Calculated properties

At the DFT-PBEsol level, the (010) surface of monoclinic CuI2Br (P2_1/m) (11.9 Å thick film) shows a surface energy of 0.37 J/m2.

At the DFT-r2SCAN level, the (11-20) surface of rhombohedral Cs5AuAs2 (R-3m) (6.1 Å thick film) shows an ionization potential of 1.27 eV.